Computed values

Within r²SCAN+U+rVV10, K$_{2}$VO(SO$_{4}$)$_{2}$ (Cc) is found to have a ρ$_{calc}$ of 2.88 g cm⁻³ and an E$_{compound}$ − E$_{competing}$ phases of 25 meV per atom.

Zr$_{9}$CoPd$_{8}$CuPb$_{9}$ (I-4m2) (double counting: fixed, bands: r2scan, kelvin: 600) was studied in r²SCAN+DMFT at 600 K with a fixed double counting, paramagnetic, where its DMFT-calculated electronic gap of the paramagnet equals 0.0 eV, its maximum single-axis long-lived local moment of the paramagnetic phase from DMFT equals 1.00 μ_B and its largest equal-time local moment along one axis in DMFT equals 1.52 μ_B.

Within r²SCAN+U+rVV10, CuFe(CO$_{3}$)$_{2}$ (P-1) is found to have a ρ$_{calc}$ of 4.20 g cm⁻³ and an E$_{compound}$ − E$_{competing}$ phases of 0 meV per atom.

Mg3SbN (P63/mmc) was studied in r2SCAN, where its K$_{0}$ equals 75 GPa.